CaInAlCl₅F [P1] was studied in PBEsol (remark: doubtful), where its CBM effective mass equals 0.99 m_e.
Within r²SCAN+rVV10, TaIrRhNi [Pmmm] (in the unit cell of HfIrRhNi) is found to have a net magnetic moment μ of 0.17 μB/atom.
Within HSE06, MgIn2GeO6 [R-3] (on the lattice of MgLa2GeO6) is found to have an average nearest-neighbor distance of 1.995 Å and an average In-site bond length (3 nearest neighbors) of 2.131 Å.
Within r2SCAN, SnGe₂C₂ [Imm2] is found to have a formation energy from the elements of 1.10 eV atom⁻¹.